## Li2NiAl8 (P4/mmm)
r²SCAN results
unscreened plasma energy of free electrons: 6.04 eV
least unscreened plasma energy over polarisations: 5.26 eV
lowest plasmon: 15.40 eV
plasmonic quality −ε1/ε2 at 633 nm: 0.64
sunlight absorbed by an opaque piece: 26 %
daylight through a 10 nm film: 14 %

## PaSnI6 (C2/m), 119Sn Mössbauer spectrum
r2SCAN+rVV10 results
isomer shift against CaSnO3 or SnO2 (Sn): 3.99 mm/s
quadrupole splitting (Sn): -0.52 mm/s
field gradient Vzz (Sn): 6.28 ×10²¹ V/m²
field gradient's asymmetry (Sn): 0.09